Computed values

the ligand-exchange pathway from GaF₃ + AlI₃ to GaF₂I + AlFI₂ in the gas phase was studied in ωB97M-V//ωB97X-D3(BJ) (remark: not checked against measurements), where its ΔrH(298 K) equals -85.1 kJ/mol, its ΔGr at 1 bar and 100 °C equals -93.4 kJ/mol, its ΔGr at 1 bar and 200 °C equals -95.9 kJ/mol, its ΔGr at 1 bar and 300 °C equals -98.5 kJ/mol and its ΔGr at 1 bar and 400 °C equals -101.1 kJ/mol. A substitutional Co impurity at the Ti site in tetragonal BaTiO₃ (P4mm, #99) was studied in r2SCAN (remark: the perfect host is probably unstable at 0 K), where its Bader charge of the Co atom in charge state +3 equals 1.73 e, its Bader charge of the Co atom in charge state +2 equals 1.78 e, its Bader charge of the Co atom in charge state -1 equals 1.65 e, its Bader charge of the Co atom in charge state -2 equals 1.38 e and its Bader charge of the Co atom in charge state -3 equals 1.15 e. The band of the C-H stretch of CH bonded to two C and Hf (the lower in wavenumber of 2 such; one mode per cell) at the reacting site after the step O-H* + Hf(MeCp)2Me(OMe) → O-Hf(MeCp)2(OMe)* + CH4 on hydroxylated α-Al2O3(0001), with 15.3 bridging OH per nm² (1.4 nm² cell) was studied in rev-vdW-DF2 (remark: such values missed their lab check in r2SCAN+rVV10; the product may have lower forms), where its harmonic frequency ω equals 3043 cm⁻¹. one Ni adatom on free-standing 1L 1H-MoS₂ with one substitutional Re (Re_Mo) (where it lands) was studied in r²SCAN+rVV10, where its Bader effective charge of Ni, positive for electron loss equals 0.42 e, its d_min(Ni–S) equals 2.10 Å and its d_min(Ni–Mo) equals 2.52 Å.